{"formula": "Pb3S2Te", "sg": "#15", "case": "(010) surface, 13.0 Å thick layer", "xc": "HSE06", "electron affinity χ [eV]": 3.56}
{"formula": "Zn2AgPd", "sg": "#225", "case": "(110) surface, 6.5 Å thick layer", "xc": "PBEsol", "work function φ [eV]": 4.70}
{"formula": "Ni3Ru5", "sg": "#187", "case": "(11-20) surface, 4.0 Å thick layer", "xc": "r²SCAN+rVV10", "remark": "doubtful: it includes the strain energy of another functional's geometry", "γ_surf [J m-2]": 3.33}
{"formula": "AlAg7", "sg": "#225", "case": "Si_Al defect, 1 out of 4", "xc": "HISS", "near-Fermi-level density of states (DOS, window half-width ≈ 0.4 eV) [states/eV per atom]": 0.190}